DFT results

compound	space group	theory	theoretical band gap [eV]
MgZn2GaN3	Cm, no. 8	HSE06 hybrid DFT	1.87
GeSe2S	P-1, no. 2	HSE06 hybrid DFT	2.15